reaction of the SiGe model cluster SiH$_2$(GeH$_3$)-GeH$_3$ with OH⁻ and N(CH$_3$)$_4$⁺ in water that breaks the Si–Ge bond, associative reaction path, 1 M etchant as a preformed complex, 3 added explicit waters / LC-ωPBE-D3(BJ)/SMD//B3LYP-D4 (remark: this method missed its lab check; no saddle was found, so a constrained structure stands in for it) / Gibbs free energy of TS2 (Si–Ge bond cleavage) relative to the separated reactants at 25 °C: 45.2 kJ mol⁻¹
the aqueous cleavage of the Nb-N bond of NbO(OH)2-NHNbO(OH)2 (a cluster model of the oxidised surface of a nitride of Nb) by HCl, 3 further explicit waters, etchant at 1 mol/L, its parts already together, a path on which the metal first binds the new group / LC-ωPBE-D3(BJ)/SMD//B3LYP-D4 (remark: this method missed its lab check; no saddle was found, so a constrained structure stands in for it; includes the metal's uptake of water; the metal may hold too few waters; forms with a further bridge, which can be much lower, were left out) / Gibbs free energy of TS2 (Nb–N bond cleavage) relative to the separated reactants at 25 °C: -59.6 kJ mol⁻¹
the aqueous cleavage of the Si-Si bond of Si(SiH3)F2-SiH3 (a cluster model of silicon) by HF2⁻ with NH4⁺, 3 further explicit waters, etchant at 1 mol/L, its parts already together, associative path / ωB97M-V/SMD//B3LYP-D4 (remark: this method missed its lab check; no saddle was found, so a constrained structure stands in for it) / G(TS2) − G(separated reactants) for the Si–Si bond-breaking step at 25 °C: 62.9 kJ mol⁻¹ / G$_{rel}$ of TS3 (Si–F formation + H transfer, 25 °C, zero at isolated reactants): 61.7 kJ mol⁻¹
the aqueous cleavage of the Ge-Ge bond of GeH2(OH)-GeH3 (a cluster model of germanium) by HF, 3 further explicit waters, etchant at 1 mol/L, associative path / PBE0-D3(BJ)/SMD//B3LYP-D4 (remark: this method missed its lab check; no saddle was found, so a constrained structure stands in for it; in ωB97M-V/SMD it lies below a neighboring minimum, so is no barrier from that side) / G(TS2) − G(separated reactants) for the Ge–Ge bond-breaking step at 25 °C: 139.1 kJ mol⁻¹
aqueous Si(OSiH$_3$)$_3$-OH + HF + H$_3$O⁺ reaction (Si–O cleavage, SiO$_2$ cluster model), associative reaction path, 1 M etchant as a preformed complex, 3 added explicit waters / r2SCAN-D4/SMD//B3LYP-D4 (remark: this method missed its lab check; in ωB97M-V/SMD it lies below a neighboring minimum, so is no barrier from that side) / relative Gibbs energy of TS2 (hydrogen transfer, 25 °C, separated reactants as zero): 40.4 kJ mol⁻¹
V–O bond cleavage in VO(OH)$_2$-OVO(OH)$_2$ (a cluster model of V$_2$O$_5$) by H$_3$PO$_4$ in aqueous solution, plus 3 explicit H2O, etchant conc. 1 M, route beginning with attachment of the incoming group to the metal / ωB97M-V/C-PCM//B3LYP-D4 (remark: this method missed its lab check; in ωB97M-V/SMD it lies below a neighboring minimum, so is no barrier from that side; includes the metal's uptake of water; the metal may hold too few waters; forms with a further bridge, which can be much lower, were left out) / relative Gibbs energy of TS2 (hydrogen transfer, 25 °C, separated reactants as zero): 39.6 kJ mol⁻¹
aqueous cleavage of the Si-O bond of Si(OH)2-O in the ring Si(OH)2O(Si(OH)2O)2 (a cluster model of strained SiO2) by HF with H3O⁺, associative reaction path, 1 M etchant as a preformed complex, 3 added explicit waters / r2SCAN-D4/SMD//B3LYP-D4 (remark: this method missed its lab check; in ωB97M-V/SMD it lies below a neighboring minimum, so is no barrier from that side) / relative Gibbs energy of TS2 (hydrogen transfer, 25 °C, separated reactants as zero): 29.7 kJ mol⁻¹
aqueous cleavage of the Si-O bond of Si((CH2)3NH2)(OH)2-OSiH3 (a cluster model of a low-k film or a silane's monolayer) by water, +3 explicit H2O, pure H2O, associative / r2SCAN-D4/SMD//B3LYP-D4 (remark: this method missed its lab check; in ωB97M-V/SMD it lies below a neighboring minimum, so is no barrier from that side) / relative Gibbs energy of TS2 (hydrogen transfer, 25 °C, separated reactants as zero): 52.6 kJ mol⁻¹
hydrolysis of Ga(OH)$_2$(H$_2$O)–PH$_2$ (a cluster mimicking GaP) at the Ga–P bond promoted by NH$_3$(aq), 3 additional explicit water molecules, 1 M etchant, hydrolysis / ωB97M-V/SMD//B3LYP-D4 (remark: this method missed its lab check; in ωB97M-V/SMD it lies below a neighboring minimum, so is no barrier from that side; includes the metal's uptake of water; the metal may hold too few waters) / relative Gibbs energy of TS2 (Ga-P cleavage and H transfer, 25 °C, separated reactants = 0): 2.3 kJ mol⁻¹
hydrolysis of Si(OH)$_3$–NHCH$_3$ (a cluster mimicking SiCN) at the Si–N bond promoted by H$_3$PO$_4$(aq), 3 additional explicit water molecules, 1 M etchant, associative mechanism / r2SCAN-D4/SMD//B3LYP-D4 (remark: this method missed its lab check; in ωB97M-V/SMD it lies below a neighboring minimum, so is no barrier from that side) / relative Gibbs energy of TS2 (hydrogen transfer, 25 °C, separated reactants as zero): -28.1 kJ mol⁻¹
Hf–O bond cleavage by H$_3$PO$_4$ in the hafnium silicate cluster model Hf(OH)$_3$-OSi(OH)$_3$ in aqueous solution, plus 3 explicit H2O, etchant conc. 1 M, route beginning with attachment of the incoming group to the metal / LC-ωPBE-D3(BJ)/SMD//B3LYP-D4 (remark: this method missed its lab check; in ωB97M-V/SMD it lies below a neighboring minimum, so is no barrier from that side; includes the metal's uptake of water; the metal may hold too few waters; forms with a further bridge, which can be much lower, were left out) / relative Gibbs energy of TS2 (hydrogen transfer, 25 °C, separated reactants as zero): -69.1 kJ mol⁻¹
the aqueous cleavage of the Si-O bond of Si(OSiH3)2F-OSiH3 (a cluster model of SiO2) by HF with acetic acid, 3 further explicit waters, etchant at 1 mol/L, its parts already together, associative path / PBE0-D3(BJ)/SMD//B3LYP-D4 (remark: this method missed its lab check; in ωB97M-V/SMD it lies below a neighboring minimum, so is no barrier from that side) / relative Gibbs energy of TS2 (hydrogen transfer, 25 °C, separated reactants as zero): 40.7 kJ mol⁻¹ / ΔG‡ for Si-O bond cleavage via TS3 measured from the separated reactants at 25 °C: 49.5 kJ mol⁻¹